First-principles data

Mg₃MoO₆ [R3] by hybrid DFT (HSE06) (remark: doubtful: it includes the strain energy of another functional's geometry) => energy of formation -2.44 eV per atom
SrAgLiGe₂ [I-4m2] by optPBE-vdW => energy of formation -0.45 eV per atom
InSb₂O₄Br [P4/mmm] by DFT (r2SCAN) => lowest optical phonon at the zone centre (negative if imaginary) 55.76 cm⁻¹
La₂CdCuSi₂ [P-6m2] by MACE-MPA-0 (machine-learned potential) => volume 23.4 Å³ per atom
Cs₃In₂I₅ [C2/m] by DFT (PBEsol) => lattice constant a 17.14 Å, lattice constant b 5.177 Å, lattice constant c 12.50 Å, density 4.334 g/cm³, mean distance to the nearest neighbour 3.528 Å, β of the conventional cell 119.3 °
Ca₄AsSeSCl [I-4m2], -1% uniaxial strain along [100] by B3LYP => calculated smallest direct gap 2.645 eV
β-magnesium pyrovanadate by HISS => calculated smallest direct gap 5.040 eV
YTeCl [P4/nmm] by vdW-DF-C09 => volume 24.6 Å³ per atom
Hf₂SnS₄Se₂ [P-3m1], +1.8% shear strain between [0001] and [1-100] by r2SCAN+D3(BJ) => energy relative to the unstrained cell 0.188 meV/atom, shear stress 0.137 GPa
VPdSi₂ [P4/mmm] by DFT (PBEsol) => density of states within about 0.2 eV of the Fermi level 0.639 states/eV per atom, mean Fermi velocity 4.192 10⁵ m/s, Drude plasma energy (mean over directions) 5.821 eV, Drude plasma energy (in the basal plane) 6.288 eV, Drude plasma energy (along c) 4.752 eV, resistivity times mean free path, ρλ (mean over directions) 7.970 10⁻¹⁶ Ω m²
Ni5ZnSe [P4/mmm] by hybrid DFT (HSE06) => energy of formation -0.15 eV per atom
θ-manganese mononitride, +1.5% uniaxial strain along [110] by MACE-MPA-0 (machine-learned potential) (remark: doubtful) => highest zone-centre vibration of the computed cell 322.3 cm⁻¹, energy relative to the unstrained cell 0.873 meV/atom, uniaxial stress, positive in tension 2.007 GPa
Hf₂RhCu₃ [P4mm], at 4 GPa by vdW-DF3-opt1 => calculated band gap 0.00 eV
AgCo₂Al₃ [P4/mmm] by HISS => density of states within about 0.2 eV of the Fermi level 0.241 states/eV per atom, shear modulus (Hill average) 92.39 GPa, Young's modulus (Hill average) 229.2 GPa, elastic constant C11 341.3 GPa, elastic constant C12 57.83 GPa, elastic constant C13 98.31 GPa
InTiF₅ [Imm2] by r2SCAN+SOC (remark: doubtful) => mean electron mass 3.47 electron masses
SrCaHf₂N₄ [P4mm] by vdW-DF2 => hole mass (harmonic mean over directions) 0.668 m_e
Ti₄GaC₂P [P-6m2] by r2SCAN+SOC => calculated band gap 0.00 eV
Sr₂Ir₂GaGe [P4mm] by DFT (r2SCAN) => resistivity from phonons at 300 K (in the basal plane) 43.08 μΩ cm, resistivity from phonons at 300 K (along c) 35.36 μΩ cm, electron-phonon coupling constant λ 0.306, electrons' mean free path at 300 K 5.901 nm
MgZnSSe [Pmm2], +2% biaxial strain in the (001) plane by CHGNet 0.3.0 (machine-learned potential) => volume 23.5 Å³ per atom
Ca₂NI [P6₃/mmc] by r2SCAN+D3(BJ)-ATM => calculated smallest direct gap 2.837 eV
Ta₃NbSb₄O₄ [P1] by WC => calculated band gap 0.00 eV
Zn₂TiO₄ (zinc orthotitanate) [Fd-3m], on the lattice of Zn2HfO4 by RS-DDH => calculated band gap 5.27 eV [measured: unstrained Zn2TiO4 (cubic inverse spinel, Fd-3m): optical gap 3.56 eV (direct Tauc plot, phase assigned within multiphase powder, diffuse reflectance Tauc plot)]
MnWPt₁₀ [C2/m] by r2SCAN-L (remark: not the ground state; doubtful: it includes the strain energy of another functional's geometry) => energy of formation -0.23 eV per atom
TiAlCo₂ [P4/mmm] by RPA@PBEsol (remark: doubtful: it includes the strain energy of another functional's geometry) => energy of mixing from TiCo and AlCo in the Pm-3m structure -30.79 meV/atom